Computed values

Calculations on 3C-SiC (F-43m) with Sb on 1.56% of the C sites (7.6×10²⁰ cm⁻³) (periodic array of neutral dopants, at the undoped r2SCAN lattice, no spin-orbit coupling) with LAK on r2SCAN geometries (remark: the same calculation in HSE06 missed its lab check) yield a theoretical electron-induced band gap change in the pristine host (jellium model, equal carrier density) of -0.025 eV, an electron optical effective mass (undoped host, same electron concentration, jellium background) of 0.350 mₑ and a bare plasma energy of the jellium-doped host at the same electron density of 1.72 eV.